Computed values

According to SevenNet-l3i5 (machine-learned potential), tetragonal CoMn5Pt2 in I4/mmm, #139 has a formation enthalpy of -0.07 eV per atom. At the DFT (r2SCAN) level, Sn2GeSe3 in P3m1 shows a formation enthalpy of -0.32 eV per atom. According to DFT (r2SCAN), Cs2LiOCl in P4/mmm has a formation enthalpy of -1.73 eV per atom. According to DFT-PBEsol, rhombohedral FeMn3Sc2 in R-3m, #166 has a formation enthalpy of -0.19 eV per atom. According to WC, monoclinic AsBa4Cl2Rh in P2/m, #10 has a formation enthalpy of -1.54 eV per atom. At the DFT (LDA) level, monoclinic GeIn2Te4 in C2/m, #12 shows a formation enthalpy of -0.17 eV per atom. At the DFT (r2SCAN) level, cubic BaFeO6SrTa in F-43m, #216 (remark: not the ground state) shows a formation enthalpy of -2.92 eV per atom. According to DFT (r2SCAN), cubic InPd2Y in Fm-3m, #225 has a formation enthalpy of -0.88 eV per atom. At the MS2 level, monoclinic ordered HfTe0.5Se1.5 in Cm, #8 (remark: doubtful: it includes the strain energy of another functional's geometry) shows a formation enthalpy of -1.23 eV per atom. At the DFT-PBEsol level, tetragonal NiSiZr in I4/mmm, #139 shows a formation enthalpy of -0.91 eV per atom. According to hybrid DFT (HSE06), monoclinic AgAl2CuS2Te2 in C2, #5 has a formation enthalpy of -0.67 eV per atom. At the hybrid DFT (HSE06) level, orthorhombic AsP2Sc4Te in Cmmm, #65 shows a formation enthalpy of -1.57 eV per atom.